{"compound": "K-Hg compound KHg", "space_group": "P-1, no. 2", "method": "r2SCAN meta-GGA", "remark": "metallic, and in good metals electrons carry most of the heat", "electronic thermal conductivity κe at room temperature estimated using the Wiedemann-Franz law [W/(m K)]": 16, "Pugh's ratio B/G": 2.36, "speed of sound (longitudinal) [km/s]": 1.81, "shear wave velocity [km/s]": 0.94, "average acoustic velocity [km/s]": 1.05, "Debye temperature TD [K]": 94, "minimum lattice thermal conductivity κ_min [W/(m K)]": 0.18}
{"compound": "Th2S5 (thorium sulfide)", "space_group": "Pbcn, no. 60", "method": "r2SCAN meta-GGA", "formation energy [eV/atom]": -2.0}
{"compound": "CsYbS2", "space_group": "R-3m", "method": "r²SCAN+rVV10", "Yb spin moment magnitude (with SOC) [Bohr magnetons]": 0.69}
{"compound": "MgNiTiO(PO4)2", "space_group": "Pnma", "method": "r²SCAN+U", "electron density-of-states effective mass [m0]": 15, "300 K effective density of conduction-band states NC [cm⁻³]": 1.4e+21, "energy offset of the next same-spin conduction band [eV]": 0.00, "energy separation to the opposite-spin conduction band minimum [eV]": 0.02, "hole mass [m0]": 5.5, "effective hole mass for density of states calculations [m0]": 4.9}
{"compound": "In2CrF4", "space_group": "I4/mmm", "method": "r²SCAN+U", "unsigned quadrupole coupling constant (QCC) of Cr [MHz]": 21.0, "highest Cr NQR frequency [MHz]": 10.5}
{"compound": "CaCr2P2O8", "space_group": "P-1, no. 2", "method": "r²SCAN+U", "elastic stiffness constant C11 [GPa]": 127, "elastic stiffness constant C12 [GPa]": 61.2, "elastic stiffness constant C13 [GPa]": 39.0, "elastic stiffness constant C22 [GPa]": 147, "elastic stiffness constant C23 [GPa]": 68.8, "elastic stiffness constant C33 [GPa]": 148}
{"compound": "Mg5Au2In4", "space_group": "Pbam", "method": "r2SCAN meta-GGA", "Au-5d N(EF) per eV per Au atom": 0.049, "In-5s N(EF) per eV per In atom": 0.10, "In-5p N(EF) per eV per In atom": 0.48}
{"compound": "Ba2InF8 (barium indium fluoride)", "space_group": "P-1, no. 2", "method": "r²SCAN+SOC", "anisotropy constant K [MJ/m³]": 0.018, "magnetocrystalline anisotropy energy [meV per magnetic atom]": 0.0096, "spin part of the magnetisation [T]": 0.07}